orthorhombic TiBaO3, Ir incorporated on the Ti sublattice, 1 out of 6 | vdW-DF-C09 (remark: doubtful: it includes the strain energy of another functional's geometry) | energy of substitution: 7.75 eV
ordered PtS0.5Se1.5 (P2_1/m), two-dimensional (2D) nanosheet, thickness of 2 layers | rVV10 | cleavage energy E_cl: 0.54 J/m2
AuScBaS3 (Cmcm), Zn incorporated on the Au sublattice, 1 out of 6 | r²SCAN | length of lattice vector a: 3.981 Å | lattice parameter b: 13.66 Å | c: 10.04 Å | mean dopant-site bond length (CN = 4): 2.307 Å | ΔV_atom/V_atom: -0.586 %
Ga6Te2Se3S (Cm) | r2SCAN+D3(BJ) | length of lattice vector a: 16.72 Å | lattice parameter b: 3.855 Å | c: 10.08 Å | density: 5.022 g/cc | average distance from each atom to its closest neighbor: 2.449 Å | lattice angle β of the conventional cell: 106.4 °
PtCo2Ti (P4/mmm), Au incorporated on the Pt sublattice, 25% Au doping | PBEsol+DMFT | maximum dynamically screened moment of a d shell in the paramagnetic state: 0.424 Bohr magnetons | highest instantaneous on-site magnetic moment of the d electrons: 1.597 Bohr magnetons
ordered Si0.5Ge0.5 (Fmmm), (010) facet, 14.3 Å thick hydrogen-passivated film | r2SCAN+SOC | ionization energy: 4.39 eV
Pt2V2SSe7 (Pm), I incorporated on the Se sublattice (site 2 of 7), 1 out of 14 | r²SCAN | electron spin polarization in an energy window around E_F: 55.97 % | total spin moment per cell: 4.998 Bohr magnetons | max. atomic spin moment m_s: 1.466 Bohr magnetons
ThNa2P2 (P-3m1), (11-20) facet, 10.9 Å thick film | PBEsol | calculated E_g: 0.99 eV
Sn2Zn2Ca (I4/mmm), (100) facet, 4.5 Å thick film | WC | density of electronic states g(E) within roughly 0.2 eV on either side of the Fermi level: 0.335 states/eV per atom
V6SiC3 (P2_1/m), neutral vanadium vacancy (site 3 of 6), periodic cell with 40 atoms | r²SCAN | largest host-atom relaxation distance: 0.202 Å
Ti2GaC (R3m), (11-20) surface, 6.1 Å film | PET-OMAD-S (machine-learned potential) | γ_surf: 2.36 J/m2
ordered PtSe1.8Te0.2 (P3m1) | optB88-vdW | density of electronic states g(E) within roughly 0.4 eV on either side of the Fermi level: 0.280 states/eV per atom
SnPbSSe (P2/m), Bi incorporated on the Pb sublattice (next to 4 S and 2 Se), 1 out of 8 | r2SCAN+rVV10 (remark: doubtful: the cells may differ in a second way, such as a distortion that only some of them made, so their differences needn't come from the stated change) | energy of substitution: 0.95 eV
Zn3PtCa3 (P-1), Cu incorporated on the Zn sublattice (9-fold site), 1 out of 12 | r2SCAN+SOC | density of electronic states g(E) within roughly 0.4 eV on either side of the Fermi level: 0.550 states/eV per atom
B6N3P2As (P3m1), neutral P antisite on the B site (site 5 of 6), 48-atom host supercell, chemical potentials taken from the elemental phases | r2SCAN+SOC (remark: doubtful: it includes the strain energy of another functional's geometry) | formation energy: 5.52 eV
Ni4Co2Zr (I4/mmm), (101) facet, 11.0 Å thick film | HISS (remark: doubtful) | work function φ: 4.18 eV